Computed values

| Formula | Symmetry | System | Method | Final N_vac(Mg) | Final N_vac(O) | Total number of atoms left in interstitial, off-lattice or antisite positions | Number of same-species replacements | Final displacement of the primary knock-on atom [Å] |
|---|---|---|---|---|---|---|---|---|
| MgO (magnesium oxide) | Fm-3m, #225 | knocked-on oxygen atom, struck atom bonded to 6 Mg, 35.7 eV transferred, single event, 184 atoms per cell, 0 K, initial momentum along [-0.38 0.53 1], 33° off the direction to a bonded atom, Mg lying 1.8 Å downrange at a lateral offset of 1.1 Å | r2SCAN molecular dynamics | 0.00 | 1 | 2 | 1 | 2.9 |